tetragonal AgInSiS₄ in I-4, at a temperature of 300 K by DFT-r2SCAN → cubic force at classical thermal amplitudes (% of harmonic) 18, four-phonon scattering as a percentage of all scattering of heat-carrying phonons 22, coherence contribution to lattice thermal conductivity in percent 4
Tl2PdCl6 in Fm-3m, at 300 K by r2SCAN+rVV10 → cubic force at classical thermal amplitudes (% of harmonic) 18, four-phonon scattering as a percentage of all scattering of heat-carrying phonons 30, coherence contribution to lattice thermal conductivity in percent 18